Within BEEF-vdW, Y2Ru3Cu (space group R-3m) is found to have a formation energy of -0.29 eV per atom. Within DFT (PBEsol), In2Ga2B4AsP7 (space group #1) (ordered, space group P1, 26% unlike pairs) (remark: doubtful: a label or description may not fit the structure that was computed) is found to have a formation energy of -0.11 eV per atom. PuSi (space group Fm-3m) was studied in GAM (remark: not the ground state), where its formation energy equals 0.43 eV per atom. Within DFT-LDA, Hf2CoAl3 (space group #65) is found to have a formation energy of -0.36 eV per atom.